DFT results

compound	symmetry	system	functional	τ_true(γ = 35%) [GPa]
Si	Fd-3m	ordered alloy with Ge on 1 of 2 Si sites, neutral SiGe cell of symmetry F-43m, in shear on (111) along [11-2], other stresses relaxed	RPBE	6.15